DFT results

| Formula | Space group | System | Method | Theoretical band gap [eV] |
|---|---|---|---|---|
| AuHgS | C2/m | - | mBJ | 1.20 |
| rhombohedral MnFe4 (0001) surface | R-3m | 4.0 Å thick | PBEsol | 0.00 |
| SrMgAg | - | slab cut parallel to the (100) plane, film thickness ~9 Å, plane indexed on the ordered lattice, Cu replacing the outermost Ag atoms | HSE06 | 0.00 |
| orthorhombic MgPb4S4Se (100) surface | Imm2 | 6.1 Å thick | LDA | 0.00 |
| tetragonal RhPt2 (101) surface | I41/amd | 7.6 Å thick | HSE06 | 0.00 |
| orthorhombic Mg2AgGaS4 | Fmm2 | - | HSE06 | 3.30 |
| Pt7Ag4 | C2/m | (100) surface, 8.9 Å film | HSE06 | 0.00 |
| trigonal Mo3IrPtAl3 | P3 | - | OFR2 | 0.00 |